Computed values

Q: What does r2SCAN+D3(BJ) give for Cu2ScYSi2 (Imm2, no. 44)?
A: The D(E) averaged from about 0.4 eV below to about 0.4 eV above EF is 0.393 states/eV per atom.

Q: What does PBEsol give for WMo5H6 (P-62m, no. 189)?
A: The D(E) averaged from about 0.4 eV below to about 0.4 eV above EF is 0.458 states/eV per atom, the G_VRH is 161.0 GPa, the modulus of elasticity (Hill average) is 406.4 GPa, the highest zone-center phonon frequency of the computed cell is 1098 1/cm, the energy of mixing ΔE_mix (reference states: WH and MoH, both in space group P63/mmc) is -1.220 meV/atom and the Hill-averaged Poisson ratio is 0.262.

Q: What does r2SCAN+SOC give for Ti3C2Ge MAX phase (+0.8% (0001) biaxial strain)?
A: The D(E) averaged from about 0.4 eV below to about 0.4 eV above EF is 0.314 states/eV per atom, the strain energy is 2.001 meV/atom and the average in-plane stress (tensile positive) is 3.282 GPa.

Q: What does r²SCAN give for BiIn6Ba2Sb (Amm2, no. 38)?
A: The D(E) averaged from about 0.4 eV below to about 0.4 eV above EF is 0.410 states/eV per atom, the highest zone-center phonon frequency of the computed cell is 146.5 1/cm and the energy of mixing ΔE_mix (reference states: BaIn3Bi and BaIn3Sb, both in space group I4mm) is 0.180 meV/atom.

Task: estimate the r2SCAN+rVV10 result for Ti3La6O2 (I4/mmm, no. 139).
Answer: D(E) averaged from about 0.4 eV below to about 0.4 eV above EF 1.062 states/eV per atom

Task: estimate the rev-vdW-DF2 result for ordered Y2As0.5Sb0.5Bi (Cmmm, no. 65).
Answer: D(E) averaged from about 0.4 eV below to about 0.4 eV above EF 0.167 states/eV per atom

Q: What does PBEsol give for VFe2ScN (P4/mmm)?
A: The D(E) averaged from about 0.4 eV below to about 0.4 eV above EF is 1.077 states/eV per atom, the G_VRH is 89.71 GPa, the modulus of elasticity (Hill average) is 231.8 GPa, the highest zone-center phonon frequency of the computed cell is 669.5 1/cm, the largest local spin magnetic moment μ_spin is 1.108 μ_B and the Hill-averaged Poisson ratio is 0.292.

Q: What does HISS give for InGeSb (P213)?
A: The D(E) averaged from about 0.4 eV below to about 0.4 eV above EF is 0.505 states/eV per atom.

Task: estimate the PBEsol result for RuMoCr2 (R-3m, no. 166) (in the Cr2MoFe lattice).
Answer: D(E) averaged from about 0.4 eV below to about 0.4 eV above EF 1.462 states/eV per atom and highest zone-center phonon frequency of the computed cell 268.2 1/cm

Task: estimate the rVV10 result for PtPd2Fe (P4/mmm, no. 123).
Answer: D(E) averaged from about 0.4 eV below to about 0.4 eV above EF 1.074 states/eV per atom, spin polarization ratio near the Fermi energy -46.49 % and largest local spin magnetic moment μ_spin 3.169 μ_B

Task: estimate the rVV10+SOC result for TiSn3S7Te (P3m1, no. 156).
Answer: D(E) averaged from about 0.4 eV below to about 0.4 eV above EF 0.225 states/eV per atom

Q: What does TM give for Au5AgPt2 (I4/mmm, no. 139)?
A: The D(E) averaged from about 0.4 eV below to about 0.4 eV above EF is 0.425 states/eV per atom.

Task: estimate the HSEsol+SOC result for MgGe2 (R-3m).
Answer: D(E) averaged from about 0.4 eV below to about 0.4 eV above EF 0.220 states/eV per atom

Q: What does LDA give for Al3CuPt2 (P4/mmm, no. 123)?
A: The D(E) averaged from about 0.4 eV below to about 0.4 eV above EF is 0.287 states/eV per atom.

Q: What does PBEsol give for Ga2Co3Mn (P2/m, no. 10)?
A: The D(E) averaged from about 0.4 eV below to about 0.4 eV above EF is 0.651 states/eV per atom, the spin polarization ratio near the Fermi energy is 38.91 % and the largest local spin magnetic moment μ_spin is 2.812 μ_B.

Task: estimate the SCAN result for Ti6PdPt (Pm-3).
Answer: D(E) averaged from about 0.4 eV below to about 0.4 eV above EF 1.208 states/eV per atom

Task: estimate the HSE06 result for Ti2CO (P-3m1).
Answer: D(E) averaged from about 0.4 eV below to about 0.4 eV above EF 0.389 states/eV per atom

Task: estimate the PBEsol result for Zn6Cu2Ag2LuLa (Imm2, no. 44) (-0.8% (010) biaxial strain).
Answer: D(E) averaged from about 0.4 eV below to about 0.4 eV above EF 0.450 states/eV per atom, strain energy 1.195 meV/atom and average in-plane stress (tensile positive) -1.440 GPa

Q: What does WC give for Mo2V3 (Fmmm, no. 69)?
A: The D(E) averaged from about 0.4 eV below to about 0.4 eV above EF is 1.064 states/eV per atom.

Q: What does LDA give for In4AuSb4As (Imm2)?
A: The D(E) averaged from about 0.4 eV below to about 0.4 eV above EF is 0.412 states/eV per atom.

Task: estimate the PBEsol result for Ba3Sc2ZrS9 (P-3m1).
Answer: D(E) averaged from about 0.4 eV below to about 0.4 eV above EF 0.543 states/eV per atom, G_VRH 28.87 GPa, modulus of elasticity (Hill average) 75.88 GPa, c11 104.4 GPa, c12 43.56 GPa and c13 56.12 GPa

Q: What does PBEsol give for half-Heusler MgCuSb (F-43m)?
A: The D(E) averaged from about 0.4 eV below to about 0.4 eV above EF is 0.136 states/eV per atom and the highest zone-center phonon frequency of the computed cell is 235.6 1/cm.

Task: estimate the AM05 result for Ba9Te2Se (C2/m, no. 12).
Answer: D(E) averaged from about 0.4 eV below to about 0.4 eV above EF 1.313 states/eV per atom

Task: estimate the HSE06 result for Ba3Eu3Ca2Mg4 (I4/mmm) (remark: not the ground state).
Answer: D(E) averaged from about 0.4 eV below to about 0.4 eV above EF 0.875 states/eV per atom, spin polarization ratio near the Fermi energy -2.03 % and largest local spin magnetic moment μ_spin 7.117 μ_B